We ran DFT (r2SCAN) on Ti7WSn2C4P2 (Aem2) (far pair) and found that its shortest distance between the two W atoms is 5.600 Å.

We ran DFT-PBEsol on WHf₁₁O₃ (P1, No. 1) (far configuration) and found that its shortest distance between the two W atoms is 4.945 Å.